Crystal, Symmetry, Case, Theory, Remark, Result, expt.
hexagonal Pd2Ge, P-62m, -, PBE, doubtful: it includes the strain energy of another functional's geometry, enthalpy of formation -0.5 eV/atom, -
rutile WO2, P42/mnm, "(100) surface, 7.5 Å film", revPBE, -, electronic density of states near the Fermi level (within about 0.2 eV) 0.407 states/eV per atom, -
MgO, Fm-3m, "neutral O interstitial, 54-atom cell", LDA, -, largest displacement magnitude among host-lattice atoms 0.691 angstrom, -
TiO2, P3221, "(10-11) face, 7.8 Å slab", LDA, -, theoretical energy band gap 3.6 eV, bulk TiO2 (phase not stated): band gap 3.0 eV (bulk)
TiNbSi4, Amm2, "substitutional Ge impurity at the Si site (site 4 of 4), with 25% germanium", rVV10, -, electronic density of states near the Fermi level (within about 0.4 eV) 0.423 states/eV per atom, -
Hf5Zr2N7, R-3m, -, PBEsol, -, electronic density of states near the Fermi level (within about 0.4 eV) 0.297 states/eV per atom, -
MnCoAl2, P4/mmm, "(110) face, 7.9 Å slab", r²SCAN, -, magnetic moment 0.9 μB per atom, -
CdBiS2Br, C2/m, "(010) surface, 6.0 Å film", PBEsol, -, ionization potential (IP) 5.6 eV, -
WS2, -, "substitutional vanadium impurity at the W site in a sheet, substituted fraction x = 1/12", LDA, -, work function φ 5.9 eV, -
ZrSn2S6, -, "substitutional In impurity at the Sn site in a sheet, substituted fraction x = 1/6", PBEsol, -, work function φ 6.7 eV, -
PtSSe, P3m1, "substitutional Bi impurity at the Se site (site 2 of 5), with 6.67% bismuth", PBE+D3(BJ), -, electronic density of states near the Fermi level (within about 0.4 eV) 0.244 states/eV per atom, -
covellite CuS, -, -, WC, -, electronic density of states near the Fermi level (within about 0.4 eV) 0.305 states/eV per atom, -
GaAlN2, Pmn21, "(100) face, 9.5 Å slab", PET-OMat-S (machine-learned potential), -, specific surface energy 2.0 J/m2, -
MgCdF4, Cmmm, -, LDA, -, theoretical energy band gap 3.9 eV, -
K3TaNb2O9, Amm2, "neutral missing Nb atom, 30-site supercell", r²SCAN, doubtful, net μ_spin per cell 3 Bohr magnetons, -
Cu4TiS4, I-42m, "(001) face, 21.4 Å slab", PET-MAD-S 1.6 (machine-learned potential), -, specific surface energy 0.3 J/m2, -